With HSE06, we obtain for monoclinic GaInS2 in #11 a computed minimum vertical band gap of 2.007 eV.
With HSE06, we obtain for the (100) surface of Ga4AlSb5 in I-4m2 (8.7 Å film) a computed minimum vertical band gap of 1.133 eV. As measured, Al0.2Ga0.8Sb (alloy, F-43m) has a band gap of 0.94 eV (300 K, cast ingot, p-type 8.6e17 to 2.8e18 cm-3, optical).
With SG4, we obtain for the (010) surface of monoclinic B3NPAs in #8 (5.9 Å film) a computed minimum vertical band gap of 1.478 eV.
Calculations on the (11-20) surface of InGa2BAs4 in R3m (7.8 Å film) with PBEsol yield a computed minimum vertical band gap of 1.033 eV.
With PBEsol, we obtain for the (010) surface of Yb2OS2 in P21/c (10.0 Å film) (remark: 4f levels left out) a computed minimum vertical band gap of 2.302 eV.
With LDA, we obtain for the (110) surface of cubic VKCl6 in #216 (13.6 Å film) a computed minimum vertical band gap of 0.842 eV.
Calculations on the (11-20) surface of PdZnF6 in R-3 (12.5 Å film) with LDA yield a computed minimum vertical band gap of 0.675 eV.
Calculations on the (001) surface of SrCa2Te3 in Immm (20.4 Å film) with HSE12+SOC yield a computed minimum vertical band gap of 2.215 eV.
With HISS, we obtain for the (11-20) surface of alpha-Ga2O3 (7.5 Å film) a computed minimum vertical band gap of 4.354 eV. Measurements on bulk Ga2O3 (α (corundum), R-3c) find a smallest direct gap of 5.3 eV.
Calculations on a sheet of trigonal Mg2SeI2 in #164 (1 layer) with r2SCAN yield a computed minimum vertical band gap of 3.811 eV.
With r2SCAN, we obtain for a (010) film of Cs2Se (about 10 Å thick, with K for the outermost Cs) a computed minimum vertical band gap of 2.384 eV.
Calculations on BeCdSSe in P3m1 with r2SCAN yield a computed minimum vertical band gap of 1.580 eV.